Within transition-state theory on r2SCAN+rVV10, the reaction Si-OH + H2S → Si-SH + H2O of one molecule with one Si-OH bond in amorphous SiO2 (OH/Si = 1/6, modeled as Si36O75H6) (r(Si–O) = 1.61 Å, θ(Si–O–H) = 125°, one bond selected for low ETS, attacked Si CN = 4 (O), leaving O CN = 1 (H) + 1 (Si)) (remark: not checked against measurements; the glass is a bond-switching model; the highest of 2 saddles; no tunnelling or back reaction) is found to have a log10 of the prefactor in s⁻¹ (including the zero-point term, 900 °C) of 12.2.